formula, symmetry, system, functional, remark, result, experiment
magnesium peroxide (MgO2), "Fm-3m, #225", -, revTPSS, doubtful: it includes the strain energy of another functional's geometry, formation energy -1.06 eV/atom, "MgO2 (Pa-3): formation enthalpy = -148.9 kcal/mol, or -2.152 eV/atom (298 K)"
AuIn, "P4/mmm, #123", -, revPBE+D3(BJ), -, lowest optical phonon at the zone centre (negative if imaginary) 69.39 cm⁻¹, -
WMoO4, -, 2D form, DFT (LDA), -, electron affinity 5.69 eV, -
LaAg2, "Imma, #74", "+3% (010) biaxial strain, out-of-plane dimension fixed", DFT-r2SCAN, -, "density of states within about 0.2 eV of the Fermi level 0.863 states/eV per atom; energy relative to the unstrained cell 21.53 meV/atom; mean in-plane stress, positive in tension 4.311 GPa", -